Crystal  Space group  Case  Theory  Remark  Highest phonon wavenumber at q = 0 (without LO–TO splitting) [cm⁻¹]
germanium(IV) selenide (GeSe2)  P3_121, #152  -  DFT-r2SCAN  without LO-TO splitting  285
V5Si  Cmmm, #65  under an applied pressure of 1.5 GPa  PET-OMAD-S (machine-learned potential)  without LO-TO splitting  397
CdHg3ZnTe5  R3m  -  PET-OMat-S (machine-learned potential)  without LO-TO splitting  167
Nb4TaZrN6  P-6m2, #187  -  DFT-PBEsol  without LO-TO splitting  658
SnAu2GeTe4  Fmm2, #42  -  DFT-PBEsol  without LO-TO splitting  213
Zn3CdO4  P-4m2, #115  ε_[001] = -0.5%, uniaxial  DFT-r2SCAN  without LO-TO splitting  537
GeBiTe3  R-3, #148  -  r2SCAN+D3(BJ)-ATM  without LO-TO splitting  289
zirconium trialuminide (ZrAl3)  Pm-3m, #221  under an applied pressure of 12 GPa  MACE-MPA-0 (machine-learned potential)  without LO-TO splitting  388